Simulation summary

[HSE] CsKP [P-3m1]: computed band gap = 0.00 eV
[HSE] CrSiAsO [P4/nmm]: computed band gap = 0.00 eV
[HSE] Li4Ce3YSe8 [R-3m]: computed band gap = 2.37 eV
[HSE] K2TlUBr8 [P2/m]: computed band gap = 0.88 eV
[HSE] BaMo2O3(PO4)(P2O7) [Cc]: computed band gap = 1.75 eV
[HSE] C12H16K2N12O16Zn [C2/m]: computed band gap = 6.17 eV
[r²SCAN+rVV10] KAgUTe3 [Cmcm]: computed band gap = 0.53 eV
[HSE] BaCaVO(PO4)2 [P21/c]: computed band gap = 4.00 eV
[r²SCAN+rVV10] C30H40N2O2S4 [P-1]: computed band gap = 1.16 eV
[HSE] MgHf3N4 [Pm-3m]: computed band gap = 0.00 eV
[HSE] C8H16CuN8Ni [P-1]: computed band gap = 3.98 eV
[HSE] C15H22AlNO [P-1]: computed band gap = 4.08 eV
[r²SCAN] LaPdGa4 [Cmcm]: computed band gap = 0.00 eV
[HSE] BaMnS3 [P63/mmc]: computed band gap = 0.62 eV
[r²SCAN] La2RhPd3Sn2 [P3m1]: computed band gap = 0.00 eV
[HSE] Li2Mg3H8 [Cmce]: computed band gap = 4.22 eV